First-principles data

Formula & Symmetry & Method & abs. cross section per particle volume (small sphere in water, 400–700 nm) [μm²/μm³] & abs. cross section per particle volume (small sphere in water, 700–1350 nm) [μm²/μm³] \\
\hline
La$_{10}$Ga$_3$Bi$_3$ & No. 189 & r2SCAN meta-GGA & 19 & 5.3 \\
La2CuZn7 & P-4m2 & r2SCAN meta-GGA & 24 & 4.4 \\
LaY$_3$Cu$_4$ & No. 123 & r2SCAN meta-GGA & 24 & 7.0 \\
Sr3Ag2Sn4 & C2/m & r2SCAN meta-GGA & 16 & 6.9 \\
LiNi$_4$Al$_3$ & No. 123 & r2SCAN meta-GGA & 23 & 6.2 \\
CaSnP & No. 129 & r²SCAN+rVV10 & 19 & 11 \\
HfNbSn & No. 107 & r2SCAN meta-GGA & 11 & 3.7 \\
Ti$_2$WRh$_9$ & No. 160 & r2SCAN meta-GGA & 5.5 & 3.2 \\
Sc$_4$GaSnN & No. 63 & r2SCAN meta-GGA & 16 & 4.4 \\
ScAuSb2 & Cm & r2SCAN meta-GGA & 16 & 4.5 \\
Ir$_4$PtGa$_5$ & No. 123 & r2SCAN meta-GGA & 18 & 6.2 \\
ordered Ti$_2$In$_{0.5}$Al$_{0.5}$C & No. 187 & r2SCAN meta-GGA & 13 & 5.7 \\
CoNi2As4 & C2/m & r2SCAN meta-GGA & 12 & 4.3 \\
AgBiTeO$_6$ & No. 163 & r2SCAN meta-GGA & 6.1 & 7.7 \\
HfZr$_2$P$_2$ & No. 127 & r2SCAN meta-GGA & 15 & 5.0 \\
ScPt2In & Fm-3m & r2SCAN meta-GGA & 28 & 2.9 \\
Ba2Au3Zn4Ga & P-4m2 & r2SCAN meta-GGA & 20 & 4.4 \\
Ni$_5$Ge & No. 65 & r2SCAN meta-GGA & 17 & 3.7 \\
Ti$_2$Mn & No. 139 & r2SCAN meta-GGA & 8.6 & 3.2 \\
BiInS$_2$ & No. 15 & r²SCAN+rVV10 & 21 & 12 \\
Sc3HfGeSi7 & Pmm2 & r2SCAN meta-GGA & 13 & 5.2 \\
BaIn$_3$Bi & No. 107 & r²SCAN+rVV10 & 13 & 4.5 \\
Ba$_2$Pt$_4$ZnGe$_3$ & No. 115 & r2SCAN meta-GGA & 25 & 7.1 \\
TiAuZn & P63/mmc & r2SCAN meta-GGA & 19 & 3.9 \\
Ni$_2$GaGe & No. 4 & r2SCAN meta-GGA & 15 & 3.5 \\
TiTa & No. 129 & r2SCAN meta-GGA & 18 & 4.5 \\
MgGa$_4$Al$_4$ & No. 139 & r2SCAN meta-GGA & 2.5 & 0.89 \\
Mg$_2$Pd$_3$Zn & No. 65 & r2SCAN meta-GGA & 28 & 4.2 \\
Ca2Au3Zn4Al & P-4m2 & r2SCAN meta-GGA & 25 & 3.6 \\
Ba2Zn5Si3 & P4mm & r2SCAN meta-GGA & 12 & 5.8 \\
La$_2$Au$_4$Al$_3$Ge & No. 115 & r2SCAN meta-GGA & 21 & 6.6 \\
ordered Ba$_{0.2}$Sr$_{0.8}$Mg & No. 123 & r2SCAN meta-GGA & 33 & 10 \\